DFT results

- Si-doped wurtzite ZnO with Si on 4.17% of cation sites and charge-compensating vacancies on 4.17% of cation sites, no applied stress, one SQS realization with cell contents Zn44Si2O48, uniformly poled (one domain): DFT (LDA) (remark: not checked against measurements) stress-form piezoelectric constant (e33) 1.23 C m⁻², stress-form piezoelectric constant (e31) -0.66 C m⁻², stress-form piezoelectric constant (e15) -0.50 C m⁻², effective piezoelectric stress coefficient e31,f of a clamped film -1.26 C m⁻²
- polar orthorhombic (Pca21) ZrO2 with Gd on 12.5% of the cation sites and Ta on 12.5% of the cation sites, no applied stress, random alloy modelled by one Zr24Gd4Ta4O64 SQS, single-domain, axis convention: 1 the longest axis, 3 parallel to P on the fluorite-referenced branch: DFT-HSE06 (remark: not checked against measurements) stress-form piezoelectric constant (e33) -2.28 C m⁻², stress-form piezoelectric constant (e31) -3.45 C m⁻², stress-form piezoelectric constant (e32) -2.38 C m⁻², stress-form piezoelectric constant (e15) -0.51 C m⁻², stress-form piezoelectric constant (e24) 0.62 C m⁻²
- wz-Ga0.75Sc0.25N with a cation-site La concentration of 16.7%, no applied stress, one SQS realization with cell contents Ga28Sc12La8N48, uniformly poled (one domain): DFT-r2SCAN (remark: not checked against measurements) stress-form piezoelectric constant (e33) 1.60 C m⁻², stress-form piezoelectric constant (e31) -0.55 C m⁻², stress-form piezoelectric constant (e15) -0.43 C m⁻², effective piezoelectric stress coefficient e31,f of a clamped film -1.38 C m⁻²
- wz-Al0.67Sc0.33N with a cation-site In concentration of 8.33%, no applied stress, one SQS realization with cell contents Al28Sc16In4N48, uniformly poled (one domain): DFT-HSE06 (remark: not checked against measurements) stress-form piezoelectric constant (e33) 2.33 C m⁻², stress-form piezoelectric constant (e31) -0.68 C m⁻², stress-form piezoelectric constant (e15) -0.26 C m⁻², effective piezoelectric stress coefficient e31,f of a clamped film -2.11 C m⁻²